DFT results

ZrTi₃Si₈ (Amm2), +1.5% [100] uniaxial strain by SCAN -> calculated E_gap 0.00 eV
LaScB2O6 (R-3), +1.5% uniaxial strain along [11-20], other dimensions held by PBE0 -> calculated E_gap 7.40 eV
MgZr₂O₅ (Cmcm) by PBE+D2 -> calculated E_gap 4.39 eV
zinc blende GaAs (F4̄3m) by GW (G0W0 from PBE) -> calculated E_gap 1.35 eV; vs observed: band gap = 1.43 eV (sphalerite, at Γ)
HgZnSe₂ (P3m1), (0001)-plane biaxial strain: +0.8% by PBE+D3(BJ) -> calculated E_gap 0.00 eV
InCuO (Cmme), external pressure of 6 GPa by r²SCAN+D3(BJ) -> calculated E_gap 0.00 eV
ZrCl₄ (P2/c) by HSE06@PBE -> calculated E_gap 5.16 eV
NbWMo₂S₈ (Pmm2), -1% [010] uniaxial strain by vdW-DF-C09 -> calculated E_gap 0.00 eV
2H-WSe2 (P63/mmc), +1% biaxial strain in the (0001) plane, other dimensions held by HSE06@PBE -> calculated E_gap 1.27 eV; vs observed: unstrained WSe2 (2H, P63/mmc): band gap = 1.2 eV (bulk, indirect)
LaPbPI2 (P-6m2) by r2SCAN -> calculated E_gap 0.18 eV
Sc₂AlBi₃ (P6̄m2) by LDA -> calculated E_gap 0.00 eV
ReWTe4 (P-6m2) by revTPSS -> calculated E_gap 0.00 eV
W3MoO12 (P4/mmm) by PBE -> calculated E_gap 0.15 eV
MgScGaC₂ (P4̄m2) by GW (G0W0 from PBE) -> calculated E_gap 0.89 eV
NbW₂ReTe₈ (Pmm2) by rev-vdW-DF2 -> calculated E_gap 0.55 eV
LiAlH₄ (P4̄3m), (110)-plane biaxial strain: +1.5% by PBEsol+D3 -> calculated E_gap 3.54 eV